Q: What does PBEsol give for BAlN2 (R3m)?
A: The density ρ is 3.332 g/cm3, the mean nearest-neighbor separation is 1.642 Å, the lattice parameter a is 2.847 Å, the unit-cell edge length c is 14.02 Å and the mean bond length between the B site and its 4 nearest neighbours is 1.674 Å.

Task: estimate the PBEsol result for B<sub>6</sub>Hf<sub>2</sub>Zr (R-3m, No. 166).
Answer: density ρ 9.610 g/cm3, mean nearest-neighbor separation 2.040 Å, lattice parameter a 5.431 Å, unit-cell edge length c 10.41 Å, average nearest-neighbor distance around Hf (CN = 12) 2.507 Å and average nearest-neighbor distance around Zr (CN = 12) 2.509 Å

Q: What does PBEsol give for tetragonal GeO<sub>2</sub>?
A: The density ρ is 6.144 g/cm3, the mean nearest-neighbor separation is 1.885 Å, the lattice parameter a is 4.426 Å, the unit-cell edge length c is 2.887 Å and the mean bond length between the Ge site and its 6 nearest neighbours is 1.896 Å.
When it is measured, the density is 6.239 g/cm³ (α, tetragonal, 293 K) and a = 4.395, c = 2.859 Å (rutile).

Q: What does r2SCAN give for KO<sub>3</sub>Ta (Pm-3m, No. 221) (-1.2% biaxial strain in the (001) plane)?
A: The density ρ is 7.114 g/cm3, the mean nearest-neighbor separation is 2.144 Å, the distance from tantalum to the closest atom in its first coordination shell is 1.974 Å, the longest Ta–X distance (X = first-shell neighbor) is 2.007 Å and the out-of-plane strain ε<sub>⊥</sub> for the (001) orientation is 0.450 %.
In the lab, unstrained KO3Ta (perovskite, Pm-3m) shows a density of 6.97 g/cm³.

Q: What does PBEsol give for B<sub>2</sub>LaMo<sub>2</sub> (I4/mmm, No. 139)?
A: The density ρ is 7.726 g/cm3, the mean nearest-neighbor separation is 2.463 Å, the lattice parameter a is 3.692 Å, the unit-cell edge length c is 11.12 Å and the mean bond length between the Mo site and its 4 nearest neighbours is 2.346 Å.

Q: What does PBEsol give for TaWCu2 (Fm-3m)?
A: The density ρ is 14.54 g/cm3, the mean nearest-neighbor separation is 2.633 Å, the lattice parameter a is 6.080 Å and the mean bond length between the Cu site and its 8 nearest neighbours is 2.633 Å.

Q: What does PBEsol give for rock-salt BaS (-2% biaxial strain in the (001) plane)?
A: The density ρ is 4.565 g/cm3, the mean nearest-neighbor separation is 3.107 Å, the distance from sulfur to the closest atom in its first coordination shell is 3.107 Å, the longest S–X distance (X = first-shell neighbor) is 3.191 Å and the out-of-plane strain ε<sub>⊥</sub> for the (001) orientation is 0.650 %.
When unstrained BaS (Fm-3m) is measured, the density is 4.25 g/cm³.

Q: What does PBEsol give for BaHg<sub>3</sub>Sr<sub>2</sub> (P-3m1, No. 164)?
A: The density ρ is 8.023 g/cm3, the mean nearest-neighbor separation is 3.392 Å, the lattice parameter a is 5.638 Å, the unit-cell edge length c is 6.874 Å, the average nearest-neighbor distance around Sr (CN = 8) is 3.441 Å and the average nearest-neighbor distance around Ba (CN = 8) is 3.461 Å.